Crystal, Symmetry, Method, Shear modulus [GPa], Young's modulus [GPa], measured
Cd3ClF5, R-3m, r2SCAN+rVV10, 21, 55, -
monoclinic InGaTe, P21/m, DFT-r2SCAN, 17, 44, -
tetragonal ZrTe4, P4/mcc, DFT-r2SCAN, 23, 54, -
cubic Li2MgGe, F-43m, r2SCAN+rVV10, 38, 90, -
hexagonal Hf5Al3C, P63/mcm, DFT-r2SCAN, 82, 202, -
D022 NbPd3, I4/mmm, DFT-PBEsol, 95, 250, -
monoclinic ordered Al2CSe0.5S0.5, Pc, DFT-r2SCAN, 70, 174, -
rhombohedral ZnCoFe4O8, R3m, DFT-r2SCAN, 67, 179, "Co0.5Zn0.5Fe2O4 (alloy, Fd-3m): Young's modulus 164 GPa (polycrystal, sintered, measured density 5.19 g/cm3)"